When interstitial Ni at the In core of the 90° Shockley partial in InP (F-43m) (Burgers vector 1/6⟨112⟩, line along ⟨110⟩, glide plane (111), core structure: glide set, with the double-period reconstruction, one defect per 16.7 Å of line) is calculated with HSE06 on r²SCAN geometries (remark: the same calculation in r2SCAN missed its lab check in Si; the clean core has a lower form, which was corrected for; includes the potential of a charged line, which depends on the cell), the binding energy to the dislocation (positive = attractive) at a Fermi level 0.82 eV above the VBM is 0.99 eV and the binding energy to the dislocation (positive = attractive) at a Fermi level 1.35 eV above the VBM is 0.73 eV. When Sc on Si's site next to interstitial C in 4H-SiC (P63mc) (4H polytype, charge -2, spin 1/2, on the quasi-cubic site of Si, about Cs symmetry, nucleus: Si with 4 C at 1.73 to 1.88 Å, 1.73 Å from the atom with the most spin, mean of 2 alike) is calculated with DD-PBE0 on HSE06 geometries, the integrated spin magnetization in the atom's Voronoi volume is 0.025 electrons. When a C atom (bonded to 3 H and C) of intact adsorbed BuSH on clean anatase TiO2(101) (adsorbate coverage of 0.86 per nm²) is calculated with r²SCAN+rVV10, the carbon–hydrogen bond length is 1.09 Å, the d(C–C) is 1.52 Å and the Δz above the uppermost heavy atom of the adsorbate-free surface is 2.9 Å. We ran a mean-field microkinetic model on rev-vdW-DF2 (worse than guessing on published processes) on thermal AB-cycle ALD of NiSi (A = Ni(CH2CHCH2)2, B = SiH2I2) on Ni/Si-terminated NiSi(111) (doses: 10 Pa for 2 s then 100 Pa for 10 s, with 5 s purges) (remark: this model missed its lab check; growth from the precursor alone may be false; the model has no sink for the precursor's carbon, so any that stays limits growth; some by-products' volatility is assumed; by-products leave only because the model's crowding weakens their binding; unlimited, CVD-like growth from an endless supply of gas, with solid C favoured; the amount may depend on the film's assumed reach; the precursor alone deposits more if its residues can form a compound) and found that its net growth per cycle (GPC) of Ni at 400 °C is 31 atoms/nm² and its net growth per cycle (GPC) of Si at 400 °C is 31 atoms/nm².